With r2SCAN, we obtain for ordered Ta0.5Nb0.5O2 (space group I41, No. 80) a theoretical energy gap of 0.47 eV.